DFT results

With PBEsol, we obtain for ScGaN2 in I41/amd a hole mass (harmonic mean over directions) of 0.501 m_e.
With PBEsol, we obtain for Pd₂TiLi in Fm3̄m a density of 7.904 g/cm³, a mean distance to the nearest neighbour of 2.633 Å, a lattice constant a of 6.082 Å and a mean distance from the Pd site to its 8 nearest neighbours of 2.633 Å.